Simulation summary

HSE06@PBE predicts that tetragonal SiGe2N4 (I-42d, No. 122) ((001)-plane biaxial strain: -1.5%) has a calculated smallest direct gap of 4.426 eV.